Calculated properties

LaMnNiP2 (space group P4/nmm)
functional: r²SCAN+rVV10
formation energy: -1.1 eV/atom